Calculated properties

Mg3Ni2IrIn3 (P-62m) by r²SCAN -> Fermi-level DOS including spin-orbit effects 0.41 per eV per atom
Sr₃Mg₂In₃ (Immm, orthorhombic) by r²SCAN -> imaginary part of the interband dielectric function at 0.5 eV 49, imaginary part of the interband dielectric function at 0.75 eV 63, imaginary part of the interband dielectric function at 1 eV 35, imaginary part of the interband dielectric function at 1.25 eV 24, imaginary part of the interband dielectric function at 1.5 eV 24, imaginary part of the interband dielectric function at 2 eV 17
P₃BrCl₁₄ (I4/m, tetragonal) by HSE06 -> theoretical E_g (direct) 2.94 eV, theoretical band gap with SOC 2.71 eV, theoretical minimum direct band gap with spin-orbit coupling 2.79 eV
La₂Co₂PdP₄ (P4̄m2, tetragonal) by r²SCAN -> bulk resistivity times mean free path along the axis where the product is largest 105 ×10⁻¹⁶ Ω m²
ZrNi₂Ir (P4/mmm, tetragonal), Mössbauer hyperfine parameters of 193Ir by r²SCAN -> iridium isomer shift referenced to metallic iridium 1.14 mm/s
NaYbSiO4 (Pnma) by r²SCAN -> elastic stiffness constant C44 41.1 GPa, elastic stiffness constant C55 65.1 GPa, elastic stiffness constant C66 47.9 GPa
Zn₂PdO₄ (P4₁22, tetragonal) by r²SCAN -> elastic stiffness constant C11 265 GPa, elastic stiffness constant C12 124 GPa, elastic stiffness constant C13 146 GPa, elastic stiffness constant C33 234 GPa, elastic stiffness constant C44 71.5 GPa, elastic stiffness constant C66 49.3 GPa
BiCuRuO5 (C2/c) by HSE06 -> theoretical E_g (direct) 0.53 eV, theoretical band gap with SOC 0.41 eV, theoretical minimum direct band gap with spin-orbit coupling 0.46 eV
KCa₇Si₃O₁₂F₃ (P31c, trigonal) by r²SCAN -> theoretical bandgap energy 5.5 eV
Ga₂TiO₅ (C2/c, monoclinic) by r²SCAN -> elastic stiffness constant C46 16.8 GPa
Ti₂NbMn₃ (P4/mmm, tetragonal) by r²SCAN -> elastic stiffness constant C11 290 GPa, elastic stiffness constant C12 54.0 GPa, elastic stiffness constant C13 66.8 GPa, elastic stiffness constant C33 254 GPa, elastic stiffness constant C44 60.6 GPa, elastic stiffness constant C66 60.0 GPa
ZrMnGa₅ (P4/mmm, tetragonal) by r²SCAN -> V_zz(Zr) -2.91 ×10²¹ V/m², quadrupole asymmetry parameter for zirconium 0.00, Zr quadrupolar coupling magnitude 12.4 MHz, highest pure quadrupole resonance frequency of zirconium 3.72 MHz, V_zz(Mn) 1.94 ×10²¹ V/m², quadrupole asymmetry parameter for manganese 0.00
AgSbOS (Pbcm, orthorhombic) by r²SCAN -> effective mass of electrons along the crystallographic c axis 0.37 m_e, electron mass parallel to the a-axis 0.85 m_e, effective mass of electrons along the crystallographic b axis 1.3 m_e
MgAlF5 (C2/c) by r²SCAN -> n(Al 3p) per atom summed over filled states 0.5, centre of gravity of the occupied Al 3p states with respect to the top of the valence band -3.58 eV, n(F 2p) per atom summed over filled states 5.7, centre of gravity of the occupied F 2p states with respect to the top of the valence band -2.11 eV
CaAu₂Ga₃ (C2/m, monoclinic) by r²SCAN -> electronic DOS at the Fermi energy 0.34 per eV per atom
TaIrPd₂ (Amm2, orthorhombic) by r²SCAN -> shear elastic modulus 107 GPa, E 283 GPa, Poisson ratio 0.32, crystal density 16.2 g/cm3, bulk modulus of elasticity 265 GPa, universal anisotropy factor A_U 0.30